{"formula": "LaCoSb₂", "sg": "P4/nmm, No. 129", "xc": "WC", "remark": "doubtful: it includes the strain energy of another functional's geometry", "formation energy [eV per atom]": -0.67}
{"formula": "RbHg₂AlTe₄", "sg": "I222, No. 23", "xc": "MGGAC", "hole mass (harmonic mean over directions) [m_e]": 1.033}
{"formula": "Sc5Sb4Se", "sg": "I4/m", "xc": "WC", "volume [Å³ per atom]": 23.7}
{"formula": "Pt₂CoAl₄", "sg": "P4/mmm, No. 123", "xc": "HISS", "theoretical band gap [eV]": 0.00}
{"formula": "β1-Cu₃Al", "case": "under uniaxial strain of +1% in the [111] direction, other dimensions fixed", "xc": "EAM (force field)", "energy relative to the unstrained cell [meV/atom]": 1.096, "uniaxial stress, positive in tension [GPa]": 2.935}
{"formula": "Zr4PbSiN2", "sg": "P2/m", "xc": "DFT-r2SCAN", "elastic Debye temperature [K]": 374.0}
{"formula": "TeSe₃O", "sg": "P1, No. 1", "xc": "DFT-PBEsol", "volume [Å³ per atom]": 23.9}
{"formula": "Rb₃NiO₂", "sg": "P4₂/mnm, No. 136", "case": "AFM stacking of FM (001) layers", "xc": "MS-B86bl", "remark": "doubtful: it includes the strain energy of another functional's geometry", "energy relative to the ferromagnetic start [meV per Ni atom]": 5.20}
{"formula": "Mg₂CdPbSeTe₃", "sg": "Pm, No. 6", "xc": "DFT-r2SCAN", "mean electron effective mass [electron masses]": 0.27}
{"formula": "BaPdGa₆", "sg": "P4/mmm, No. 123", "xc": "DFT-r2SCAN", "formation energy [eV per atom]": -0.50}
{"formula": "Pt7Ni2", "sg": "P-31m", "case": "spins alternating (11-20) planes", "xc": "DFT-r2SCAN", "net magnetic moment [μB per atom]": 0.00}
{"formula": "InAu₂Sb", "sg": "P4/mmm, No. 123", "case": "under uniaxial strain of +1% in the [100] direction", "xc": "DFT-PBEsol", "remark": "doubtful: the k-mesh, or the interpolation on it, may be too coarse", "energy relative to the unstrained cell [meV/atom]": 0.313, "uniaxial stress, positive in tension [GPa]": 0.257}
{"formula": "Mg₂PAs₃", "sg": "Cmc2₁, No. 36", "xc": "GAM", "remark": "doubtful", "hole mass (harmonic mean over directions) [m_e]": 0.597}
{"formula": "Nb4LiAlC2", "sg": "P-6m2", "xc": "DFT-PBEsol", "volume [Å³ per atom]": 15.0}
{"formula": "Al₄NP₂As", "sg": "Pmm2, No. 25", "xc": "DFT-r2SCAN", "remark": "doubtful", "hole mass (harmonic mean over directions) [m_e]": 0.394}
{"formula": "C₈H₂₆Al₂N₄", "sg": "P1̄, No. 2", "case": "at p = 4.5 GPa", "xc": "revM06", "theoretical smallest direct gap [eV]": 7.182}